Formula, Case, Method, Remark, Log10 of the rate constant of the reaction from the adsorbed state in s⁻¹ (250 °C)
surface product of (t-BuN)2Mo(NMe2)2 + O-H* → O-Mo(N-t-Bu)2(NMe2)* + NHMe2 on a-SiO2 with 4.1 OH sites per square nanometer, "reaction Mo(NtBu)2(NMe2)* + H2 → MoH(NtBu)(NHtBu)(NMe2)*, surface cell area 1.45 nm², p = 10 Pa", transition-state theory on optB88-vdW//r2SCAN+rVV10, not checked against measurements; one patch of a glass that a learned potential made; the slab has a lower form; with estimated vibrations, -4.3
β-Si3N4(0001) with 6.0 OH and 6.0 NH per nm², "reaction N-H* + Hf(NMe2)4 → N-Hf(NMe2)3* + HNMe2 (Hf(NMe2)4 = tetrakis(dimethylamido)hafnium) at a full inhibitor layer of (dimethylamino)trimethylsilane (bound by SiMe3(NMe2) + H* → SiC3H9* + C2H7N; 2.0 per nm²), less one molecule per cell,, 1.50 nm² cell, gas at 10 Pa", transition-state theory on ωB97M-V//r2SCAN+rVV10, not checked against measurements; an unconfirmed saddle; other bonds change too; the slab has a lower form; with estimated vibrations, -1.0
amorphous Al2O3 surface bearing 7.2 OH groups per nm², "reaction ZnEt2 → ZnEt* + Et* (ZnEt2 = diethylzinc), surface cell area 1.11 nm², p = 10 Pa", transition-state theory on rev-vdW-DF2//r2SCAN+rVV10, this method missed its lab check on sticking probabilities; a higher saddle may lie on the way; a lower path may exist; one patch of a glass that a learned potential made; other bonds change too; the slab has a lower form; with estimated vibrations, -0.2
clean Ru(0001) surface, "reaction [C2H5S]* + Ru(EtCp)2 → EtCp* + [C2H5S]Ru(EtCp) (Ru(EtCp)2 = bis(ethylcyclopentadienyl)ruthenium) at a full inhibitor layer of ethanethiol (bound by EtSH → C2H5S* + ½ H2; 6.3 per nm²), less one molecule per cell,, surface cell area 1.57 nm², p = 10 Pa", transition-state theory on optB88-vdW//r2SCAN+rVV10, "not checked against measurements; from a constrained structure, not a true saddle; with estimated vibrations", -34.2
amorphous HfO2 with 6.7 OH per nm², "reaction O-H* + HfCp2Me2 → O-Hf(C5H5)Me2* + CpH (HfCp2Me2 = bis(cyclopentadienyl)dimethylhafnium) at a full inhibitor layer of trimethoxy(propyl)silane (bound by Si(nPr)(OMe)3 + H* → SiC5H13O2* + CH4O; 2.5 per nm²), 1.19 nm² cell, gas at 10 Pa", transition-state theory on optB88-vdW//r2SCAN+rVV10, "not checked against measurements; from a constrained structure, not a true saddle; one patch of a glass that a learned potential made; other bonds change too; with estimated vibrations", -26.7
clean W(110) surface, "reaction [S]* + Ta(NtBu)(NMe2)3 → NMe2* + [S]Ta(NtBu)(NMe2)2* (Ta(NtBu)(NMe2)3 = (tert-butylimido)tris(dimethylamido)tantalum) at a full inhibitor layer of butanethiol (bound by BuSH → C4H9* + S* + ½ H2; 2.7 per nm²), surface cell area 1.48 nm², p = 10 Pa", transition-state theory on optB88-vdW//r2SCAN+rVV10, "not checked against measurements; from a constrained structure, not a true saddle; with estimated vibrations", -8.7